Calculated properties

crystal; space group; theory; remark; result; experiment
WMnZnBr7; C2/m, monoclinic; r2SCAN+U+rVV10; the magnetic order is undecided; "largest site-resolved magnetic moment 4.54 Bohr magnetons; magnetization 0.20 T"; -
Co3MnF12; P-1; HSE06; -; "largest site-resolved magnetic moment 3.16 Bohr magnetons; magnetization 0.34 T; magnetic energy difference ΔE = E_other − E_FM (lowest-energy other order) -57 meV per magnetic atom"; -
vanadium(II) oxide; Pmmn, orthorhombic; HSE06; -; "largest site-resolved magnetic moment 2.16 Bohr magnetons; magnetization 0.00 T; magnetic energy difference ΔE = E_other − E_FM (lowest-energy other order) -358 meV per magnetic atom"; -
cobalt manganite; Cmcm, orthorhombic; r2SCAN+U; -; "largest site-resolved magnetic moment 3.42 Bohr magnetons; magnetization 0.85 T; spin polarization ratio at the Fermi energy (absolute value) 100 %; magnetic energy difference ΔE = E_other − E_FM (lowest-energy other order) -25 meV per magnetic atom"; CoMn2O4 (spinel): saturation moment per atom = 0.014 μB (4 K)